Compound & Space group & System & Method & Remark & Result & expt. \\
\hline
rhombohedral Ag$_4$CaAs$_2$ & R$\bar{3}$m, #166 & - & r2SCAN+D3(BJ) & - & atomic volume 19.3 Å^3/atom & - \\
tetragonal La$_6$MnZnN$_2$ & I4/mmm, #139 & - & DFT (r2SCAN) & doubtful & atomic volume 25.1 Å^3/atom & - \\
orthorhombic GaAlBP$_3$ & Imm2, #44 & - & DFT (PBEsol) & - & atomic volume 17.1 Å^3/atom & - \\
In3Ga2As4Sb & R3m & - & r2SCAN+D3(BJ)-ATM & - & atomic volume 27.1 Å^3/atom & - \\
tetragonal Ti$_4$NbCo & P4/mmm, #123 & - & DFT (PBEsol) & - & formation energy from the elements -0.10 eV/atom & - \\
MgCuO2 & Cmme & +1.5% uniaxial strain along [010] & SevenNet-0 (machine-learned potential) & without LO-TO splitting & highest phonon wavenumber at q = 0 (without LO–TO splitting) 482 cm⁻¹ & - \\
InGa2AsSb2 & Cm & - & DFT (LDA) & - & atomic volume 27.7 Å^3/atom & - \\
hexagonal TiN & P$\bar{6}$m2, #187 & - & hybrid DFT (HSE06) & doubtful & net magnetization 0.47 μB/atom & - \\
ilmenite-type LiNbO$_3$ & R$\bar{3}$, #148 & +4.5% shear strain between [1-100] and [11-20] & HISS & - & calculated lowest direct band-gap energy E$_{dir}$ 6.301 eV; E$_{strained}$ − E$_{unstrained}$ 4.255 meV per atom; shear stress τ 2.711 GPa & unstrained LiNbO3 (R3c): smallest direct gap 3.8 eV (single crystal, optical absorption) \\
Hf2CrPd & Fm-3m & - & PET-OMat-S (machine-learned potential) & - & longitudinal sound speed in the polycrystalline material 4.153 km s⁻¹; transverse wave speed c$_T$ in a polycrystalline solid 1.949 km s⁻¹; Debye characteristic temperature from elastic data 253.1 K & - \\
cubic FeNi$_2$Ge & Fm$\bar{3}$m, #225 & - & rSCAN & - & calculated band gap 0.00 eV & - \\
Li2MoOF5 & Cm & - & AM05 & - & maximum site-projected spin moment 0.892 μ_B & - \\
orthorhombic MnFePt & Imm2, #44 & - & optB88-vdW & not the ground state & density of states within about 0.2 eV of the Fermi energy 1.328 states/eV per atom; mean Fermi velocity ⟨v$_F$⟩ 2.769 10⁵ m/s; spin polarization ratio near the Fermi energy 16.65 %; maximum site-projected spin moment 2.868 μ_B & - \\
PbZnSSe & P63mc & at 1 GPa & rVV10 & without LO-TO splitting & highest phonon wavenumber at q = 0 (without LO–TO splitting) 241 cm⁻¹ & - \\
monoclinic CaMg$_3$Se$_4$ & Cm, #8 & at 1 GPa & PET-OMat-S (machine-learned potential) & - & atomic volume 26.3 Å^3/atom & - \\
Ga3Al2P5 & Imm2 & on the lattice of Ga3Al2As5 & DD-RSH-CAM & - & calculated lowest direct band-gap energy E$_{dir}$ 2.275 eV & - \\
L12 CrPd$_3$ & Pm$\bar{3}$m, #221 & +2.25% shear strain between [110] and [001] & hybrid DFT (HSE06) & not the ground state & density of states within about 0.2 eV of the Fermi energy 0.574 states/eV per atom; spin polarization ratio near the Fermi energy 41.69 %; maximum site-projected spin moment 3.687 μ_B; E$_{strained}$ − E$_{unstrained}$ -24.09 meV per atom; shear stress τ 2.030 GPa & - \\
CaGa2O4 & Cmcm & - & DSH & - & calculated lowest direct band-gap energy E$_{dir}$ 5.632 eV & - \\
tetragonal WMoPt$_2$ & P4/mmm, #123 & - & hybrid DFT (HSE06) & doubtful: it includes the strain energy of another functional's geometry & relative energy E$_{rel}$ (reference: Pmm2 structure) 90.44 meV per atom & - \\
Ce3SnO8 & Pm-3m & - & DFT (r2SCAN) & - & formation energy from the elements -3.09 eV/atom & - \\
trigonal KSrBiBr$_6$ & P312, #149 & - & CAM-B3LYP & - & lowest zone-center optical phonon frequency (negative if imaginary) 25.12 cm⁻¹ & - \\
tetragonal Li$_2$In & I4/mmm, #139 & on the lattice of Mg2In & DFT (PBEsol) & - & phonon-limited in-plane resistivity ρ$_{ab}$ at 300 K 12.21 μΩ-cm; phonon contribution to the c-axis resistivity at 300 K 27.74 μΩ-cm; electron-phonon interaction constant lambda 0.563; electron mean free path λ (300 K) 8.897 nm & - \\
WCoRu & Imm2 & - & DFT (r2SCAN) & - & formation energy from the elements 0.14 eV/atom & - \\
NbWSSe3 & P3m1 & +1.6% biaxial strain in the (0001) plane, other dimensions held & r2SCAN+D3(BJ) & - & mean nearest-neighbor separation 2.532 Å; shortest Nb–neighbor distance in the first coordination shell 2.471 Å; longest Nb bond length in the first coordination shell 2.602 Å & - \\
orthorhombic CoIrGe$_2$ & Pmn2$_1$, #31 & -2% uniaxial strain along [010] & MS-PBEl & - & density of states within about 0.2 eV of the Fermi energy 0.678 states/eV per atom & - \\
monoclinic Lu$_2$InSn$_3$O$_6$ & C2/m, #12 & -3% biaxial strain in the (010) plane & SevenNet-l3i5 (machine-learned potential) & without LO-TO splitting & highest phonon wavenumber at q = 0 (without LO–TO splitting) 512 cm⁻¹ & - \\
tetragonal Hf$_2$ZnNi$_3$Al$_2$ & P$\bar{4}$m2, #115 & - & DFT (PBEsol) & - & second-order elastic constant C$_{33}$ 201.4 GPa; second-order elastic constant C$_{44}$ 70.18 GPa; Poisson's ratio from the Hill-averaged bulk and shear moduli 0.359; longitudinal sound speed in the polycrystalline material 4.837 km s⁻¹; transverse wave speed c$_T$ in a polycrystalline solid 2.268 km s⁻¹; Debye characteristic temperature from elastic data 314.6 K & - \\
tetragonal Nb$_2$Co & I4/mcm, #140 & +1.5% biaxial strain in the (110) plane & DFT (PBEsol) & without LO-TO splitting & highest phonon wavenumber at q = 0 (without LO–TO splitting) 305 cm⁻¹ & - \\
ZrTi3Te8 & R-3m & - & rVV10 & doubtful & density of states within about 0.4 eV of the Fermi energy 0.516 states/eV per atom & - \\
monoclinic InCu$_3$S$_2$ & C2/m, #12 & - & PET-OMat-S (machine-learned potential) & - & polycrystalline shear modulus in the Voigt-Reuss-Hill approximation 14.22 GPa; E$_{VRH}$ 38.04 GPa; Poisson's ratio from the Hill-averaged bulk and shear moduli 0.338; longitudinal sound speed in the polycrystalline material 3.202 km s⁻¹; transverse wave speed c$_T$ in a polycrystalline solid 1.585 km s⁻¹; Debye characteristic temperature from elastic data 201.8 K & - \\
cubic TaRhSn & F$\bar{4}$3m, #216 & +3% biaxial strain in the (001) plane & PBE0 & - & calculated lowest direct band-gap energy E$_{dir}$ 2.385 eV & - \\
rhombohedral Ge$_3$Si$_2$ & R$\bar{3}$m, #166 & +1.5% biaxial strain in the (0001) plane & SCAN & - & calculated band gap 0.58 eV & Si0.4Ge0.6 (alloy, amorphous): optical gap 1.41 eV (film, hydrogenated alloy) \\